[optB88-vdW] TaAu5 in P-62m: calculated band gap = 0.0 eV
[hybrid DFT (HSE06)] monoclinic Nb2As3 in C2/m: calculated band gap = 0.0 eV
[B3PW91] monoclinic MgZnMo2O8 in P2: calculated band gap = 4.2 eV
[hybrid DFT (HSE06)] monoclinic Zr8CN2 (001) surface in C2/m, 9.7 Å slab: calculated band gap = 0.0 eV